Calculated properties

Q: What does optB88-vdW//r2SCAN+rVV10 give for (1-ethyl-1,4-cyclohexadiene)(ethylbenzene)ruthenium adsorbed on a full inhibitor layer of butylphosphonic acid (bound by BuPO3H2 + OH* → PC4H10O3* + H2O; 0.7 per nm²) on model SiOCH: methylated a-SiO₂, 2.8 Si-CH₃ nm⁻², 1.4 OH nm⁻² (A = 1.45 nm² per cell) (remark: not checked against measurements; one patch of a glass that a learned potential made; the slab may have a lower form)?
A: The non-dissociative adsorption energy (negative if bound) is -1.21 eV.

Task: estimate the r2SCAN+rVV10 result for MoCl5 adsorbed on W (110), bare (A = 1.13 nm² per cell) (remark: a lower, reacted state exists).
Answer: non-dissociative adsorption energy (negative if bound) -6.79 eV

Task: estimate the ωB97M-V//r2SCAN+rVV10 result for H2 adsorbed on a full inhibitor layer of pivalic acid (bound by tBuCOOH + OH* → C5H9O2* + H2O; 3.6 per nm²) on amorphous Al₂O₃ surface with an OH density of 7.2 nm⁻² (A = 1.11 nm² per cell) (remark: r2SCAN+rVV10 missed its lab check on layers' densities and losses; one patch of a glass that a learned potential made; the slab has a lower form).
Answer: non-dissociative adsorption energy (negative if bound) -0.05 eV

Q: What does optB88-vdW//r2SCAN+rVV10 give for HfI4 adsorbed on a full inhibitor layer of pyridine (bound by pyridine → pyridine*; 2.5 per nm²) on Ru (0001), bare (A = 1.57 nm² per cell) (remark: not checked against measurements)?
A: The non-dissociative adsorption energy (negative if bound) is -0.77 eV.